Calculated properties

crystal	space group	system	method	remark	core-level Ta 4f binding-energy shift (relative to Ta on Hf's site at charge +1) [eV]	initial-state part of the Ta 4f shift (relative to Ta on Hf's site at charge +1) [eV]	final-state (screening) part of the Ta 4f shift (relative to Ta on Hf's site at charge +1) [eV]
HfZrO4 (hafnium zirconium oxide)	Pc	Ta atom occupying a Hf lattice site adjacent to an O vacancy defect, polar orthorhombic phase, Hf and Zr in alternate (001) planes, charge -1, on the O site with 2 Hf at 2.12 to 2.24 Å and 2 Zr at 2.15 to 2.26 Å, atom: Ta with 6 O at 1.96 to 2.63 Å, part of the defect	r2SCAN ΔSCF	such values missed their lab check, which had only other elements; the frozen core may make Ta's shifts 10 to 20% too large	-2.98	-2.29	-0.69